Task: estimate the r²SCAN result for GeSiO4 (space group Imm2) (at 7.5 GPa).
Answer: distance from oxygen to the furthest atom in its first coordination sphere 1.742 angstrom and dilatation ΔV/V -17.07 %

Task: estimate the rSCAN result for AgLaO3 (space group Pm-3m, cubic) (under 15 GPa).
Answer: DOS within ~0.2 eV of E_F 0.154 states/eV per atom

Q: What does AM05 give for Na2PNO6 (space group Pm, monoclinic)?
A: The mean atomic volume is 14.3 Å3/atom.

Task: estimate the HSE06 result for TiZrBa2O6 (space group P4/mmm, tetragonal) (+2% [001] uniaxial strain).
Answer: calculated lowest direct band-gap energy E_dir 3.717 eV

Task: estimate the GFN1-xTB (tight binding) result for a sheet of TiSSe.
Answer: mean in-plane stiffness (2D Young's modulus) 41.92 N/m

Task: estimate the GW (G₀W₀@PBE) result for Y2GeSiO7 (space group Cm) (+1.5% biaxial strain in the (010) plane).
Answer: calculated energy gap 6.42 eV

Q: What does GGA-PBEsol give for A7 elemental antimony (remark: doubtful: the average over energy may be far from the value at the Fermi level itself, and can even change the other way)?
A: The DOS within ~0.2 eV of E_F is 0.073 states/eV per atom.

Task: estimate the GGA-PBE result for GeIn2S2Te2 (space group I-4m2).
Answer: mean atomic volume 26.4 Å3/atom

Task: estimate the GGA-PBEsol result for ZrTi2CaO6 (space group Fm-3m, cubic).
Answer: volumetric mass density 4.803 g/cm³, mean nearest-neighbour distance 2.069 angstrom, lattice parameter along the a axis 7.645 angstrom and Zr-site bond length averaged over the 12 nearest neighbours 2.703 angstrom

Q: What does rSCAN give for HfSSe (space group P3m1) (remark: doubtful: it includes the strain energy of another functional's geometry)?
A: The formation enthalpy is -1.69 eV atom⁻¹.

Task: estimate the GGA-PBE result for WN (space group F-43m) (remark: doubtful: it includes the strain energy of another functional's geometry).
Answer: energy relative to the P63mc phase 404.0 meV atom⁻¹

Q: What does GGA-PBE give for Hf4Ni7Ge6 (space group Im-3m)?
A: The volumetric mass density is 10.46 g/cm³, the mean nearest-neighbour distance is 2.543 angstrom, the lattice parameter along the a axis is 7.913 angstrom and the avg. 1NN shell distance (Ni site) is 2.468 angstrom.